Simulation summary

| Formula | Space group | Case | Theory | Remark | Result |
|---|---|---|---|---|---|
| the gas-phase protolysis ZrCl4 + HBr → ZrBrCl3 + HCl | - | - | CCSD(T)//ωB97X-D3(BJ) | the same calculation in ωB97M-V missed its lab check on activation energies; its basis overbinds saddles with such heavy atoms, so the barrier is probably too low | activation enthalpy at 298 K (from separated reactants, singlet path) 22.0 kJ/mol |
| monoclinic InGaZnO4 | #10 | tungsten dopant on an indium site adjacent to a zinc vacancy (WIn–VZn), cation-ordered structure, In site coordinated by 6 O, average distance 2.19 Å, total magnetic moment 1 μB for q = +2 and 0 μB for q = +1 | HSE | the carrier changes its orbital on the way; such barriers missed their lab check, and real ones can be far lower | classical capture barrier from the configuration-coordinate curves (electron capture at charge +2) 0.34 eV; Marcus capture barrier (electron capture at charge +2) 0.46 eV; classical capture barrier from the configuration-coordinate curves (hole capture at charge +1) 0.17 eV; Marcus capture barrier (hole capture at charge +1) 0.13 eV |
| one calcium atom on an unsupported 1H-WS2 monolayer with two neighbouring sulfur vacancies on the upper side | - | adsorption from the upper side, 79 sheet atoms per supercell | HSE06+rVV10 on r2SCAN+rVV10 geometries | - | highest filled level relative to the vacuum (on the atom's side) -4.76 eV; lowest empty level relative to the vacuum (on the atom's side) -3.76 eV |
| non-crystalline Ga-Zn oxide of metal composition Ga:Zn = 1:1 | - | Zn atom (with a share of the trapped electrons; neighbours O at 1.94 and 1.98 Å; nearest metal Zn at 2.58 Å; 2.56 Å from the defect) at an O vacancy holding one H (charge -1; as H on metal; the missing O was bonded to 1 Ga and 3 Zn; nearest metals Ga at 1.8 Å, Zn at 2.6 Å, Zn at 2.6 Å, Zn at 2.7 Å and Ga at 2.8 Å) | r²SCAN | not checked against measurements; a learned potential made the glass; metals trap two of the electrons; includes a lasting rearrangement of the glass; without the cell's charged background, about 0.2 eV higher per unit of positive charge; with the core hole its sign may differ | initial-state Zn 1s binding-energy shift (relative to its element's mean in the defect-free film) 1.27 eV; initial-state Zn 1s binding-energy shift (relative to the same atom without the defect) 1.02 eV |